Simulation summary

cubic diindium trioxide, Os substituting for In (OsIn), charge +2, spin 3/2, on the In site with 6 O at a mean 2.18 Å, about S6 symmetry, nucleus: In with 6 O at 2.11 to 2.24 Å, 3.86 Å from the atom with the most spin, mean of 6 alike by hybrid DFT (HSE06) (remark: the isotropic part lacks core polarization) -> indium-115 isotropic HFC constant 9.04 MHz, axial hyperfine parameter b for indium-115 (with A∥ = a + 2b) 0.77 MHz